Computed values

## 1T-hafnium(IV) sulfide (P-3m1, #164), +2.4% shear deformation between [1-100] and [11-20]
r2SCAN+D3(BJ) results
energy relative to the unstrained cell: 2.516 meV/atom
shear stress: 1.516 GPa

## Cu2InGaS4 (I-4, #82), ε = +1.5% along [110], all other strain components zero
PBEsol results
energy relative to the unstrained cell: 1.761 meV/atom
uniaxial stress, positive in tension: 1.915 GPa

## cubic barium zirconium oxide, ε_[001] = +2%, uniaxial
optB88-vdW results
energy relative to the unstrained cell: 4.749 meV/atom
uniaxial stress, positive in tension: 4.880 GPa

## HgGeS (P3m1, #156), biaxial ε_∥ = -1.2%, (0001) plane
rVV10 results
energy relative to the unstrained cell: 1.132 meV/atom
mean in-plane stress, positive in tension: -0.594 GPa